Computed values

Task: estimate the PBEsol ΔSCF on r²SCAN+rVV10 geometries result for a surface Zn atom (bonded to 3 O, and to N of the adsorbate; 1.5 Å below the adsorbate-free surface's top heavy atom) beside intact adsorbed Ti(NMe2)4 on clean a-InGaZnO4 slab (surface coverage 0.86 nm⁻²) (remark: its lab check passed, but had no case like this; one small patch, and a learned potential made the glass; at best metastable, as a reacted form is lower).
Answer: Zn 2p3/2 binding energy shift relative to the substrate peak -0.08 eV